First-principles data

r2SCAN+rVV10 predicts that MoO2Cl2 adsorbed on a full inhibitor layer of pinacolborane (bound by HBpin → BC6H12O2* + ½ H2; 2.6 per nm²) on pristine Mo(110) (1.54 nm² cell) (remark: the adsorbed precursor is ionized, so this holds only at about one per cell) has a closest O···H contact, O of the molecule to H of an inhibitor of 2.40 angstrom, a precursor Mo height above the top non-hydrogen atom of the undisturbed layer of 1.6 angstrom and a Bader charge of the adsorbate of -0.62 e.